First-principles data

| Crystal | System | Method | Remark | Result |
|---|---|---|---|---|
| Al_Hf substitution in the TaN(001)/amorphous HfO2/TaN(001) sandwich containing 4.8 extra O per nm² | 9.7 Å from the electrode's outer plane at interface 1, in the amorphous HfO2, at a site bonded to 7 O, 8.0×10¹³ per cm² | LAK | one site in one model | charge state at the electrode's Fermi level -1 e; number of Bader electrons that the electrode gains from the defect -0.48; Bader charge of the Al atom 2.60 e |
| O vacancy in an Mo(110)-electrode stack of amorphous SiO2 holding 1.8 more O per nm² | 5.6 Å from the electrode's outer plane at interface 1, in the amorphous SiO2, at a site bonded to 2 Si, 8.9×10¹³ per cm² | DFT-r2SCAN | one site in one model | charge state at the electrode's Fermi level 0.00 e; number of Bader electrons that the electrode gains from the defect -0.10; shortest distance across the vacancy, Si-Si 2.44 Å |
| V_O in an m-HfO2(010) stack with Mo(110) electrodes on both sides and 5.6 excess O/nm² | 9.9 Å from the electrode's outer plane at interface 2, in the monoclinic HfO2, at a site bonded to 3 Hf, 9.4×10¹³ per cm² | DFT-r2SCAN | one site in one model; another charge is nearly as low | charge state at the electrode's Fermi level 1 e; number of Bader electrons that the electrode gains from the defect 0.37; shortest distance across the vacancy, Hf-Hf 3.43 Å |
| interstitial O in a stack of amorphous HfO2 between W(110) electrodes with 6.2 more O per nm² | 8.5 Å from the electrode's outer plane at interface 1, in the amorphous HfO2, 8.8×10¹³ per cm² | LAK | one site in one model | charge state at the electrode's Fermi level -2 e; number of Bader electrons that the electrode gains from the defect -0.82; Bader charge of the O atom -1.37 e |
| La_Ta substitution in the TiN(001)/amorphous Ta2O5/TiN(001) sandwich containing 5.2 extra O per nm² | 10.3 Å from the electrode's outer plane at interface 1, in the amorphous Ta2O5, at a site bonded to 7 O, 8.6×10¹³ per cm² | DFT-r2SCAN | one site in one model | charge state at the electrode's Fermi level -2 e; number of Bader electrons that the electrode gains from the defect -0.54; Bader charge of the La atom 2.22 e; length of the La atom's shortest bond, to O 2.26 Å |
| an O vacancy in a stack of amorphous HfO2 between Ti3AlC(001) electrodes | 9.2 Å from the electrode's outer plane at interface 1, in the amorphous HfO2, at a site bonded to 4 Hf, 7.2×10¹³ per cm² | DFT-HSE06 | one site in one model; includes a false magnetism of the electrode | charge state at the electrode's Fermi level 0.00 e; number of Bader electrons that the electrode gains from the defect 0.04; shortest distance across the vacancy, Hf-Hf 3.25 Å |
| interstitial H in a stack of monoclinic HfO2(010) between Pt(111) electrodes | 8.8 Å from the electrode's outer plane at interface 2, in the monoclinic HfO2, 9.4×10¹³ per cm² | LAK | one site in one model; run without spin | charge state at the electrode's Fermi level 1 e; number of Bader electrons that the electrode gains from the defect 0.41; Bader charge of the H atom 0.58 e |
| O vacancy in a TiN(001)/amorphous Al2O3/TiN(001) stack | 5.3 Å from the electrode's outer plane at interface 2, in the amorphous Al2O3, at a site bonded to 3 Al, 8.6×10¹³ per cm² | DFT-HSE06 | one site in one model | charge state at the electrode's Fermi level 0.00 e; shortest distance across the vacancy, Al-Al 2.68 Å |
| V_O defect in a stack of a-HfO2 sandwiched between TiN(111) electrodes, with added O at an areal density of 5.2 nm⁻² | 9.4 Å from the electrode's outer plane at interface 1, in the amorphous HfO2, at a site bonded to 4 Hf, 8.6×10¹³ per cm² | DFT-r2SCAN | one site in one model | charge state at the electrode's Fermi level 0.00 e; number of Bader electrons that the electrode gains from the defect 0.07; shortest distance across the vacancy, Hf-Hf 3.07 Å |
| N on O's site in a stack of monoclinic ZrO2(010) between TiN(001) electrodes with 5.5 more O per nm² | 7.3 Å from the electrode's outer plane at interface 1, in the monoclinic ZrO2, at a site bonded to 3 Zr, 9.2×10¹³ per cm² | LAK | one site in one model | charge state at the electrode's Fermi level -1 e; number of Bader electrons that the electrode gains from the defect -0.36; Bader charge of the N atom -1.64 e |
| oxygen vacancy in Pt(111)/a-Al2O3/Pt(111) stack | 7.5 Å from the electrode's outer plane at interface 1, in the amorphous Al2O3, at a site bonded to 3 Al, 9.9×10¹³ per cm² | LAK | one site in one model; includes another atom's leaving its site; the charge is unsure; run without spin | charge state at the electrode's Fermi level 2 e |
| interstitial H in a stack of amorphous Al2O3 between W(110) electrodes | 8.7 Å from the electrode's outer plane at interface 1, in the amorphous Al2O3, 8.8×10¹³ per cm² | DFT-r2SCAN | one site in one model | charge state at the electrode's Fermi level -1 e; length of the H atom's shortest bond, to Al 1.65 Å |